Simulation summary

the gas-phase dissociative electron attachment e⁻ + WOF4(OMe2) → WOF3(OMe2)⁻ (as loosely held pieces) + F / B2GP-PLYP-D3(BJ)//ωB97X-D3(BJ) (remark: not checked against measurements; a ground state's spin is unsure) / Eth (thermochemical, 0 K): 3.72 eV
the gas-phase ion-pair formation e⁻ + SeO(OH)2 → SeO(OH)⁺ + OH⁻ + e⁻ / B2GP-PLYP-D3(BJ)//ωB97X-D3(BJ) (remark: not checked against measurements) / Eth (thermochemical, 0 K): 10.00 eV
gas-phase dissociative electron attachment e⁻ + BEtCl2 → BCl2 + C2H5⁻ / B2GP-PLYP-D3(BJ)//ωB97X-D3(BJ) (remark: not checked against measurements) / Eth (thermochemical, 0 K): 4.65 eV
gas-phase dissociative electron attachment e⁻ + RhCp(CO)(NCMe) → RhCp(CO)⁻ + MeCN, NCMe: acetonitrile / B2GP-PLYP-D3(BJ)//ωB97X-D3(BJ) (remark: not checked against measurements) / Eth (thermochemical, 0 K): -0.15 eV
gas-phase DEA channel Sb(CF3)3 + e⁻ → Sb(CF3)2 + CF3⁻ / r2SCAN-D4//ωB97X-D3(BJ) (remark: not checked against measurements) / Eth (thermochemical, 0 K): 0.67 eV
gas-phase ion-pair formation e⁻ + MoCl3(OEt) → MoCl3⁻ + OEt⁺ (rearranged) + e⁻ / ωB97M-V//ωB97X-D3(BJ) (remark: not checked against measurements) / Eth (thermochemical, 0 K): 6.95 eV
dissociation of an isolated AsOF3 molecule into AsOF2 and F⁻ upon capture of a free electron / r2SCAN-D4//ωB97X-D3(BJ) (remark: not checked against measurements) / Eth (thermochemical, 0 K): 0.92 eV
dissociation of an isolated PF3 molecule into PF2 and F⁻ upon capture of a free electron / r2SCAN-D4//ωB97X-D3(BJ) (remark: not checked against measurements) / Eth (thermochemical, 0 K): 2.23 eV